DFT results

crystal & system & theory & remark & stable defect charge at EF − EV = 0, with EV that of GaN [e] & favored charge state under n-type-limit conditions, EF = EC of GaN [e] \\
\hline
a Ga vacancy near the interface of Al2O3 on GaN(0001) & 4.2 Å into the GaN from interface 2, the N face, (000-1), of GaN against Al2O3, at a site bonded to 4 N & HISS & one site in one model; shallow levels aren't counted; the defect moves or rebonds away from this site; includes a wider rearrangement of the stack & 4 & -3 \\
an N vacancy near the interface of SiO2 on GaN(1-100) & 4.4 Å into the GaN from interface 2, at a site bonded to 4 Ga & HSE & one site in one model; shallow levels aren't counted & 3 & -1 \\
an N dangling bond (backed by three Ga) near the interface of Al2SiO5 on GaN(0001) & 1.2 Å into the GaN from interface 2, the N face, (000-1), of GaN against Al2SiO5 & TASK & one site in one model; shallow levels aren't counted & 1 & -1 \\
interstitial hydrogen close to the interface between pseudomorphic Al0.25Ga0.75N and GaN(0001) & 2.5 Å into the GaN from interface 2, the N face, (000-1), of GaN against Al0.25Ga0.75N, bonded to 1 N at charge +1, bonded to 3 Ga at charge -1 & HSE & one site in one model; shallow levels aren't counted & 1 & -1 \\
N vacancy near the interface of Si3N4 on the polar faces of GaN & 4.0 Å into the amorphous Si3N4 from interface 2, the N face, (000-1), of GaN against Si3N4, at a site bonded to 3 Si & HISS & one site in one model; shallow levels aren't counted; the defect moves or rebonds away from this site & 3 & -1 \\